Computed values

Q: What does DFT (PBEsol) give for MgHf2Zr (P4mm, no. 99)?
A: The lowest optical phonon at the zone centre (negative if imaginary) is 95.23 cm⁻¹, the resistivity from phonons at 300 K (in the basal plane) is 34.48 μΩ cm, the resistivity from phonons at 300 K (along c) is 57.94 μΩ cm, the electron-phonon coupling constant λ is 0.598 and the electrons' mean free path at 300 K is 3.800 nm.

Q: What does DFT (PBEsol) give for ordered In0.2Ga0.2Al0.6As (Imm2, no. 44)?
A: The lowest optical phonon at the zone centre (negative if imaginary) is 49.75 cm⁻¹.

Task: estimate the DFT (PBEsol) result for TiW (Cmmm, no. 65).
Answer: bulk modulus 210 GPa

Q: What does PBEsol on HSE06 bands + spin-orbit coupling give for InGaB2N4 (I-42m) (-1.6% uniaxial strain along [001])?
A: The electron mobility at 300 K (mean over directions) is 553.3 cm²/(V s), the electron mobility at 300 K (along the stress) is 554.6 cm²/(V s), the electron mobility at 300 K (across the stress, on average) is 552.7 cm²/(V s), the hole mobility at 300 K (mean over directions) is 93.24 cm²/(V s), the hole mobility at 300 K (along the stress) is 91.82 cm²/(V s) and the hole mobility at 300 K (across the stress, on average) is 93.95 cm²/(V s).